First-principles data

PBE gives In3P2Sb (No. 21) a Hill shear modulus of 25.58 GPa, an E_Hill of 65.47 GPa, a Poisson's ratio (Hill) of 0.280 and an empirical-model Hv of 3.863 GPa.